DFT results

compound; case; functional; remark; result
gaseous BBr3; name: boron tribromide; CCSD(T)//ωB97X-D3(BJ); not checked against measurements; "EA_vert 0.28 eV; EA_adiab 0.91 eV; VDE of the anion 1.92 eV"
gaseous CrO3; name: chromium trioxide; B2GP-PLYP-D3(BJ)//ωB97X-D3(BJ); "not checked against measurements; the double hybrid and the other functionals disagree; spin-contaminated"; "EA_vert 2.19 eV; EA_adiab 1.84 eV; VDE of the anion 1.66 eV"
gaseous GaBr3(C2H4); name: tribromo(ethylene)gallium; ωB97M-V//ωB97X-D3(BJ); "not checked against measurements; an electronic state is unsure"; EA_vert 0.24 eV
gaseous MnO2; name: manganese dioxide; r2SCAN-D4//ωB97X-D3(BJ); not checked against measurements; "EA_vert 1.87 eV; EA_adiab 2.15 eV"
gaseous GaBr2I; name: dibromoiodogallium; ωB97M-V//ωB97X-D3(BJ); "not checked against measurements; probably a little low, as the bonds to iodine come out too short"; "EA_vert 0.79 eV; VDE of the anion 3.15 eV"
gaseous CClBr2I; name: dibromochloroiodomethane; B2GP-PLYP-D3(BJ)//ωB97X-D3(BJ); not checked against measurements; "EA_vert 0.89 eV; EA_adiab 1.79 eV; VDE of the anion 2.67 eV"
gaseous Ru(OMe); name: methoxoruthenium; CCSD(T)//ωB97X-D3(BJ); "not checked against measurements; not a one-electron transition, so may not be a spectrum's first strong band"; EA_vert 1.02 eV
gaseous CoH(chd); name: (1,3-cyclohexadiene)hydridocobalt; B2GP-PLYP-D3(BJ)//ωB97X-D3(BJ); "not checked against measurements; spin-contaminated; an electronic state is unsure"; EA_vert -0.27 eV
gaseous PbI2; name: lead diiodide; r2SCAN-D4//ωB97X-D3(BJ); "not checked against measurements; probably a little low, as the bonds to iodine come out too short"; "EA_vert 1.68 eV; VDE of the anion 1.97 eV"
gaseous MoCl5(NH2); name: amidopentachloromolybdenum; ωB97M-V//ωB97X-D3(BJ); "not checked against measurements; far from the other functionals"; "EA_vert 4.25 eV; EA_adiab 4.66 eV; VDE of the anion 4.86 eV"
gaseous CuHCl; name: chlorohydridocopper; PBE0-D3(BJ)//ωB97X-D3(BJ); "not checked against measurements; the double hybrid and the other functionals disagree"; "EA_vert 3.34 eV; EA_adiab 3.33 eV; VDE of the anion 3.39 eV"
gaseous Co(CO)3; name: tricarbonylcobalt; ωB97M-V//ωB97X-D3(BJ); "not checked against measurements; unsure, as CCSD(T) disagrees; the double hybrid and the other functionals disagree"; "EA_vert 0.94 eV; EA_adiab 1.27 eV; VDE of the anion 1.77 eV"
gaseous SnClI2; name: chlorodiiodotin; r2SCAN-D4//ωB97X-D3(BJ); "not checked against measurements; probably a little low, as the bonds to iodine come out too short"; "EA_vert 3.06 eV; VDE of the anion 3.97 eV"
gaseous Ni(CO)2(PMe3); name: dicarbonyl(trimethylphosphine)nickel; B2GP-PLYP-D3(BJ)//ωB97X-D3(BJ); "not checked against measurements; the double hybrid and the other functionals disagree; spin-contaminated"; "EA_vert -1.20 eV; EA_adiab -0.86 eV; VDE of the anion -0.73 eV"
gaseous CrI3; name: chromium triiodide; CCSD(T)//ωB97X-D3(BJ); "not checked against measurements; probably a little low, as the bonds to iodine come out too short"; "EA_vert 3.48 eV; VDE of the anion 4.23 eV"
gaseous Ta(NH2)2; name: diamidotantalum; B2GP-PLYP-D3(BJ)//ωB97X-D3(BJ); "not checked against measurements; spin-contaminated"; "EA_vert 0.00 eV; EA_adiab 0.16 eV; VDE of the anion 0.33 eV"
gaseous CuCp(OH); name: (cyclopentadienyl)(hydroxo)copper; PBE0-D3(BJ)//ωB97X-D3(BJ); "not checked against measurements; the double hybrid and the other functionals disagree"; "EA_vert 1.64 eV; adiabatic EA (anion rearranges during geometry optimization) 2.15 eV; anion VDE (rearranged anion structure) 2.58 eV"
gaseous TiCp; name: (cyclopentadienyl)titanium; PBE0-D3(BJ)//ωB97X-D3(BJ); "not checked against measurements; a ground state's spin is unsure; an electronic state is unsure"; EA_vert 0.35 eV
gaseous FeF(CO)3; name: tricarbonylfluoroiron; ωB97M-V//ωB97X-D3(BJ); "not checked against measurements; a ground state's spin is unsure; spin-contaminated"; "EA_vert 1.52 eV; EA_adiab 2.06 eV"
gaseous Ru(O2CH); name: (formato)ruthenium; CCSD(T)//ωB97X-D3(BJ); "not checked against measurements; not a one-electron transition, so may not be a spectrum's first strong band"; "EA_vert 1.13 eV; VDE of the anion 1.48 eV"
gaseous ZrOI2; name: diiodooxozirconium; r2SCAN-D4//ωB97X-D3(BJ); "not checked against measurements; probably a little low, as the bonds to iodine come out too short"; "EA_vert 2.11 eV; VDE of the anion 2.35 eV"
gaseous [InI3]2; name: indium triiodide dimer; B2GP-PLYP-D3(BJ)//ωB97X-D3(BJ); "not checked against measurements; probably a little low, as the bonds to iodine come out too short"; "EA_vert 1.62 eV; VDE of the anion 3.60 eV"
gaseous TaI2; name: tantalum diiodide; ωB97M-V//ωB97X-D3(BJ); "not checked against measurements; a ground state's spin is unsure; probably a little low, as the bonds to iodine come out too short"; "EA_vert 1.95 eV; VDE of the anion 2.05 eV"
gaseous SiFBrI2; name: bromofluorodiiodosilane; PBE0-D3(BJ)//ωB97X-D3(BJ); not checked against measurements; "EA_vert 0.39 eV; EA_adiab 1.61 eV; VDE of the anion 2.78 eV"